vanadium tantalum niobium sulfide (VTa2NbS8) in Pmmm, #47 by DFT (PBEsol) => net spin moment 0.1 Bohr magnetons per atom
C15 Fe2Zr by DFT (PBE) => net spin moment 1.0 Bohr magnetons per atom [experiment: saturation moment per atom 1.07 μB (C15)]
Ni-Ag compound NiAg in P4/mmm, #123 by rev-vdW-DF2 => net spin moment 0.1 Bohr magnetons per atom
vanadium tin niobium sulfide (VSn2NbS8) in P2/m, #10 by hybrid DFT (HSE06) => net spin moment 0.2 Bohr magnetons per atom
tin iron niobium oxide (Sn2FeNbO6) in P4/mmm, #123, under an applied pressure of 6 GPa by WC => net spin moment 0.3 Bohr magnetons per atom
strontium magnesium vanadium oxide (Sr5MgV3O12) in P31m, #157 by DFT (r2SCAN) => net spin moment 0.1 Bohr magnetons per atom
iron mercury fluoride (Fe2HgF6) in P4_2/mnm, #136 by DFT (r2SCAN) => net spin moment 0.0 Bohr magnetons per atom
S3SeVW in P3m1, #156 by hybrid DFT (HSE06) => net spin moment 0.2 Bohr magnetons per atom
rhenium chloride (ReCl6) in R-3, #148, uniaxial [0001] strain of -3%, laterally clamped by r²SCAN+rVV10 => net spin moment 0.1 Bohr magnetons per atom
Ba2FeNbO6 in P4/mmm, -1.5% biaxial strain in the (001) plane by DFT (PBE) => net spin moment 0.4 Bohr magnetons per atom
CrCl2 in Pnn2, -2.4% biaxial strain in the (001) plane, other dimensions held by DFT (PBEsol) => net spin moment 0.0 Bohr magnetons per atom
SrRuO3 in I4/mcm, +1.5% biaxial strain in the (110) plane by SCAN => net spin moment 0.4 Bohr magnetons per atom [experiment: unstrained SrRuO3 (orthorhombic): saturation moment per atom 0.28 μB (low temperature)]
orthorhombic MnCoSi in Pnma by LDA (VWN) => net spin moment 1.1 Bohr magnetons per atom
Be-Fe-Ni compound BeFeNi2 in P4/mmm, #123, (001) plane strained biaxially by +2.25% by DFT (PBE) => net spin moment 0.8 Bohr magnetons per atom
tungsten vanadium oxide (WV3O8) in Pmmm, #47 by DFT (PBE) => net spin moment 0.3 Bohr magnetons per atom
orthorhombic AsMn by DFT (PBEsol) (remark: not the ground state) => net spin moment 0.0 Bohr magnetons per atom [experiment: AsMn (phase not stated): saturation moment per atom 1.7 μB (extrapolated to 50 at.% As and 0 K)]